Calculated properties

Compound & Case & Theory & Remark & Electric quadrupole coupling constant C_Q of the O-17 nucleus [MHz] & Asymmetry η_Q of the quadrupole coupling tensor \\
\hline
amorphous InGaZnO4 (cooled at 3 K/ps) & O atom (bonded to 2 Ga and 1 Zn; 3.04 Å from the defect) at interstitial H (charge +1; as a hydroxyl; nearest metals Ga at 2.3 Å, Ga at 2.4 Å, In at 2.6 Å, Ga at 3.0 Å and Ga at 3.0 Å) & DFT-r2SCAN & such values missed their lab check; a learned potential made the glass & 5.32 & 0.25 \\